Simulation summary

We ran harmonic transition-state theory on RPBE//rev-vdW-DF2 on splitting of chemisorbed Ru(CO) into a ruthenium adatom and adsorbed CO on Ru(10-15) (remark: an earlier saddle may be higher) and found that its log₁₀ of the forward rate constant kf (s⁻¹) at 200 °C is 9.6, its log₁₀ of the forward rate constant kf (s⁻¹) at 300 °C is 10.1, its log₁₀ of the forward rate constant kf (s⁻¹) at 400 °C is 10.5 and its log10 of the backward rate constant in site⁻¹ s⁻¹ at 300 °C and unit coverages is 13.1. When the reaction cyclo[CCHCHCHCH]* → cyclo[CCCHCHCH]* + H* on Mo(111) is calculated with harmonic transition-state theory on r2SCAN+rVV10//rev-vdW-DF2 (remark: the same calculation in rev-vdW-DF2 missed its lab check on barriers), the log₁₀ of the forward rate constant kf (s⁻¹) at 200 °C is 10.9, the log₁₀ of the forward rate constant kf (s⁻¹) at 300 °C is 11.2, the log₁₀ of the forward rate constant kf (s⁻¹) at 400 °C is 11.5 and the log10 of the backward rate constant in site⁻¹ s⁻¹ at 300 °C and unit coverages is 2.5. We ran harmonic transition-state theory on rev-vdW-DF2 on the dissociation step *RhCl(CO)2 → *RhCl(CO) + *CO on H/Rh(111) with 11.9 H atoms per nm² already on the surface (1.01 nm² cell) (remark: this method missed its lab check on clean surfaces' barriers; may be too fast, as any rise to the separated fragments isn't counted) and found that its log₁₀ of the forward rate constant kf (s⁻¹) at 200 °C is 11.1, its log₁₀ of the forward rate constant kf (s⁻¹) at 300 °C is 11.4, its log₁₀ of the forward rate constant kf (s⁻¹) at 400 °C is 11.6 and its log10 of the reactive sticking coefficient at 300 °C, neglecting site blocking by the layer is 0.0. When the reaction Ir(MeCp)* + O* → Ir(cyclo[C(CH2)CHCHCHCH])* + OH* on Ir(211) is calculated with harmonic transition-state theory on RPBE//rev-vdW-DF2, the log₁₀(k1/s⁻¹), forward step, per site with θ = 1 for each adsorbed reactant, T = 200 °C is 1.4, the log₁₀(k1/s⁻¹), forward step, per site with θ = 1 for each adsorbed reactant, T = 300 °C is 3.3, the log₁₀(k1/s⁻¹), forward step, per site with θ = 1 for each adsorbed reactant, T = 400 °C is 4.7 and the log10 of the backward rate constant in site⁻¹ s⁻¹ at 300 °C and unit coverages is 2.0.